Calculated properties

Task: estimate the r²SCAN result for tetragonal GaAl2N3 (I4/mmm, tetragonal) (at 5 GPa).
Answer: lowest zone-center optical phonon frequency (negative if imaginary) 207.1 cm⁻¹, average lattice thermal conductivity at 300 K 34.49 W/m-K, κL perpendicular to c at 300 K 38.99 W/m-K and lattice thermal conductivity (κxx + κyy + κzz)/3 at 300 K with one isotope per element 34.81 W/m-K

Q: What does LDA (VWN) give for LaPdSi (P-6m2) (-2.4% uniaxial strain along [1-100])?
A: The mean density of states in a window of roughly ±0.2 eV centred on EF is 0.742 states/eV per atom and the mean carrier speed at the Fermi energy is 3.863 10⁵ m/s.

Task: estimate the B3LYP result for trigonal SnS (P3m1, trigonal) (+1.5% biaxial strain in the (0001) plane).
Answer: calculated minimum direct energy gap 2.152 eV
Measurements on unstrained SnS (orthorhombic, Pnma) find a smallest direct gap of 1.3 eV (bulk).

Q: What does HSE12s give for tetragonal ordered Sr0.75Ca0.25F2 (I4/mmm, tetragonal)?
A: The lowest zone-center optical phonon frequency (negative if imaginary) is 120.5 cm⁻¹.